DFT results

K2BrI [R-3m] by GLLB-SC -> calculated band gap 7.30 eV
Ta2Mo [Fmmm] by SOGGA -> density of states within about 0.2 eV of the Fermi level 0.889 states/eV per atom, mean Fermi velocity 5.917 10⁵ m/s
SnGe2C [R3m], at 4 GPa by r2SCAN+SOC -> volume 18.6 Å³/atom
Cu2BiAlOSe3 [P1] by r2SCANh -> calculated band gap 1.18 eV
monoclinic AgBSe2 [C2/c, No. 15] by DFT (PBEsol) -> mean electronic relative permittivity 8.194, long-wavelength refractive index (mean over directions) 2.862
tetragonal AgCuAl2Se4 [I-42m, No. 121] by r2SCAN+D3(BJ)-ATM -> calculated smallest direct gap 1.146 eV
hexagonal KSrCO3F [P-6m2, No. 187] by r2SCAN meta-GGA (remark: doubtful) -> hole mass (harmonic mean over directions) 1.928 m_e
tetragonal ScTiCu4ZnAl [P4/mmm, No. 123] by AM05 -> energy of formation -0.30 eV/atom